Calculated properties

formula & symmetry & method & bulk modulus K [GPa] \\
\hline
Sc2Ba3S6 & I4/mmm, tetragonal & r2SCAN+rVV10 & 55 \\
Y2Ga4Al3 & Cmce & r2SCAN & 82 \\
TaZr4C4 & I4/m, tetragonal & r2SCAN & 203 \\
Ba2LaTi2O7 & I4/mmm & r2SCAN+U & 136 \\